{"compound": "Sn2CGe", "space_group": "P3m1", "system": "(11-20) surface, 5.9 Å film", "method": "PBE", "surface energy [J/m2]": 0.31}
{"compound": "Sn2Si3C2Ge3", "space_group": "P1", "system": "N_C (next to 1 Si), 1 out of 6", "method": "PBE", "density of states within about 0.4 eV of the Fermi level [states/eV per atom]": 0.159}
{"compound": "Ga4AlAs5", "space_group": "Cm", "method": "LDA", "mean electron effective mass [m_e]": 0.03}
{"compound": "MgSn5O6", "space_group": "Pmm2", "method": "r²SCAN+rVV10", "volume [Å³/atom]": 17.1}
{"compound": "ordered Zr0.5Ti0.5S2", "space_group": "P21212", "method": "PBE", "bulk modulus [GPa]": 54}
{"compound": "TaSnS4", "space_group": "P2/m", "system": "isolated sheet, 2-layer stack", "method": "rev-vdW-DF2", "cleavage energy [J/m2]": 0.34}
{"compound": "Y2ScInN4(11-20) surface", "space_group": "R3m", "system": "8.4 Å thin film", "method": "PBEsol", "electron affinity [eV]": 2.65}
{"compound": "ordered AlSe0.5S0.5", "space_group": "Pmn21", "method": "PBE0@PBE", "calculated band gap [eV]": 3.11}